Calculated properties

According to harmonic transition-state theory on optB88-vdW//rev-vdW-DF2, SiF3N(CH3)2* → N(CH3)2* + SiF3* on Si-terminated IrSi(011) (b < a < c) (remark: the same calculation in rev-vdW-DF2 missed its lab check on barriers) has a log10 of the reaction probability per collision from the gas (300 °C) of -0.3. According to r2SCAN+rVV10, a shorted capacitor of wurtzite Al0.67Sc0.33N (0001) between W(110) electrodes (8 cation planes thick, ordered alloy with zigzag chains of the rarer cation, bcc W strained to fit the film, abrupt single-domain model, with 1/3 N removed for each outermost cation at its top interface, polarized away from the top interface, planes counted from the interface that the polarization points away from) (remark: not checked against measurements) has an out-of-plane polar cation-anion offset in cation plane 8 of 0.55 Å. According to r2SCAN ΔSCF, an In atom (neighbours O at 2.06, 2.10 and 2.10 Å; H at 1.68 Å; nearest metal Ga at 3.39 Å; 1.68 Å from the defect) at interstitial H (charge -1; as H on metal; nearest metals In at 1.7 Å, Ga at 2.7 Å, In at 2.8 Å, Ga at 2.8 Å and Ga at 3.4 Å) in a-InGaO (In:Ga = 1:1) (remark: not checked against measurements; a learned potential made the glass; usually not the lowest form at this charge; without the cell's charged background, about 0.2 eV higher per unit of positive charge) has a core-level In 3d binding-energy shift (relative to its element's mean in the defect-free film) of 0.34 eV. According to r2SCAN meta-GGA, a pair made of an interstitial H atom and a Zr atom occupying a La lattice site (H_i–Zr_La) in hexagonal La2O3 (P-3m1) (charge 0, C1 but nearly Cs symmetry, local vibrational mode: the 2nd highest of 5) (remark: the structure may be metastable in r2SCAN) has an isotope shift of the harmonic wavenumber (D in place of the defect's H) of -245.0 cm-1 and a harmonic H/D wavenumber ratio (D in place of the defect's H) of 1.357.